First-principles data

When tetragonal HfTiBi4 (I422, #97) is calculated with r2SCAN+rVV10, the energy of formation is -0.2 eV/atom.
We ran r²SCAN on cubic MgPdCuIn (F-43m, #216) and found that its energy of formation is -0.4 eV/atom.